| Compound | Case | Method | Remark | Spin-spin contribution to the zero-field splitting D [MHz] | Spin-spin ZFS parameter abs(ESS) [MHz] |
|---|---|---|---|---|---|
| zinc-blende carborundum | P_Si–V_Si center, 3C polytype, charge state 0, S = 3/2, approximately Cs symmetry | PBEsol on HSE06 geometries | such values missed their lab check; not corrected for spin contamination; values under 150 MHz may be the supercell's | 366 | 4 |